Simulation summary

A (001) slab of L10 AgSbTe2 was studied in r2SCAN+rVV10, where its surface energy σ equals 0.33 J m-2.